Simulation summary

optB86b-vdW on r2SCAN geometries run on rhodium aluminide (Pm-3m, No. 221), Co impurity, chemical potentials bounded by the elemental phases or spontaneous vacancy formation, competing compounds not considered (remark: the same calculation in r2SCAN missed its lab check) finished: equilibrium activation energy of diffusion by Al vacancies, from its most stable site (Rh-rich) = 2.59 eV, equilibrium activation energy of diffusion by Al vacancies, from its most stable site (Al-rich) = 6.98 eV
optB86b-vdW on r2SCAN geometries run on AuAl2 (Fm-3m), dissolved W, rich limits set by the pure elements or spontaneous vacancies, ignoring other compounds (remark: the same calculation in r2SCAN missed its lab check) finished: equilibrium activation energy of diffusion by Al vacancies, from its most stable site (Au-rich) = 2.32 eV, equilibrium activation energy of diffusion by Al vacancies, from its most stable site (Al-rich) = 4.25 eV
r2SCAN meta-GGA run on NbAl3 (I4/mmm), dissolved Ag, rich limits set by the pure elements or spontaneous vacancies, ignoring other compounds (remark: this method missed its lab check) finished: equilibrium activation energy of diffusion by Al vacancies, from its most stable site (Nb-rich) = 3.45 eV, equilibrium activation energy of diffusion by Al vacancies, from its most stable site (Al-rich) = 4.45 eV
optB86b-vdW on r2SCAN geometries run on ruthenium aluminide (Pm-3m, No. 221), Sb impurity, chemical potentials bounded by the elemental phases or spontaneous vacancy formation, competing compounds not considered (remark: the same calculation in r2SCAN missed its lab check; this route is in doubt) finished: equilibrium activation energy of diffusion by Al vacancies, from its most stable site (Ru-rich) = 5.35 eV, equilibrium activation energy of diffusion by Al vacancies, from its most stable site (Al-rich) = 7.33 eV